Simulation summary

* 4H-SiC (P63mc), vacancy of Si next to interstitial H, 4H polytype, charge 0, spin 3/2, on the hexagonal site of Si, about C3v symmetry, nucleus: Si with 4 C at 1.84 to 1.89 Å, 1.84 Å from the atom with the most spin, mean of 6 alike: DD-PBE0 on HSE06 geometries (remark: a state with opposed spins is lower; not HSE06's ground state) net spin within the atom's Voronoi cell 0.011 electrons